{"formula": "MgAg2SiS4", "sg": "I-42m", "case": "at p = 4 GPa", "xc": "hybrid DFT (HSE06)", "V/N [Å³ per atom]": 21}
{"formula": "Ge2C3", "sg": "C2/m", "xc": "DFT (r2SCAN)", "V/N [Å³ per atom]": 11}
{"formula": "HfSn3SSe7", "sg": "P3m1", "xc": "vdW-DF2", "V/N [Å³ per atom]": 29}
{"formula": "HfNH", "sg": "F-43m", "xc": "DFT (r2SCAN)", "V/N [Å³ per atom]": 10}
{"formula": "RbMg4Sb3", "sg": "P4/mmm", "case": "at p = 8 GPa", "xc": "vdW-DF2", "V/N [Å³ per atom]": 27}
{"formula": "MoIn2SbO8", "sg": "Cmmm", "xc": "SevenNet-0 (machine-learned potential)", "remark": "not the ground state", "V/N [Å³ per atom]": 13}
{"formula": "TaCu2In", "sg": "Fm-3m", "xc": "DFT (r2SCAN)", "V/N [Å³ per atom]": 15}
{"formula": "Na2LaTlI6", "sg": "R3", "case": "at p = 1 GPa", "xc": "PET-OMAD-S (machine-learned potential)", "V/N [Å³ per atom]": 39}
{"formula": "In4Ga2As3Sb3", "sg": "P3m1", "xc": "PET-OMat-S (machine-learned potential)", "V/N [Å³ per atom]": 31}
{"formula": "MoRh2Al3", "sg": "P4/mmm", "xc": "DFT (r2SCAN)", "V/N [Å³ per atom]": 14}
{"formula": "YPdZnSi2", "sg": "I-4m2", "xc": "DFT-LDA", "V/N [Å³ per atom]": 16}
{"formula": "SrNiSnGe2", "sg": "I4mm", "xc": "MACE-MPA-0 (machine-learned potential)", "V/N [Å³ per atom]": 22}
{"formula": "ScYO4", "sg": "Cm", "xc": "DFT (r2SCAN)", "V/N [Å³ per atom]": 12}
{"formula": "IrRhAgGa", "sg": "F-43m", "xc": "DFT (PBEsol)", "V/N [Å³ per atom]": 14}
{"formula": "TiSn2", "sg": "I4/mmm", "xc": "DFT (r2SCAN)", "V/N [Å³ per atom]": 21}
{"formula": "Fe3PtMn2", "sg": "Cmmm", "xc": "DFT (PBEsol)", "remark": "doubtful", "V/N [Å³ per atom]": 11}